DFT results

Within rev-vdW-DF2, Ir(100) with adsorbed CH3C(O)2CHCO (remark: this method missed its lab check) is found to have a formation energy relative to CH4(g), H2O(g) and H2(g) of 3.83 eV.